Computed values

Compound & Space group & Case & Functional & Result \\
\hline
Zn5SeTe4 & I-4 & - & Stillinger-Weber (force field) & volume per atom 27 Å3/atom \\
Br$_2$I$_4$NbTl$_2$ & I4/mmm & at the lattice parameters of Cs$_2$NbBr$_2$I$_4$ & vdW-DF3-opt2 & density of electronic states g(E) within roughly 0.2 eV on either side of the Fermi level 0.987 states/eV per atom \\